Calculated properties

We ran G0W0@ωB97X-D3(BJ)//ωB97X-D3(BJ) on gaseous HNEt2 (name: diethylamine) (remark: not checked against measurements) and found that its electron binding energy of occupied level 12, numbered downward from the highest with degenerate levels taken together is 20.2 eV, its electron binding energy of occupied level 13, numbered downward from the highest with degenerate levels taken together is 20.3 eV, its electron binding energy of occupied level 14, numbered downward from the highest with degenerate levels taken together is 23.1 eV, its electron binding energy of occupied level 15, numbered downward from the highest with degenerate levels taken together is 24.5 eV and its electron binding energy of occupied level 16, numbered downward from the highest with degenerate levels taken together is 28.1 eV.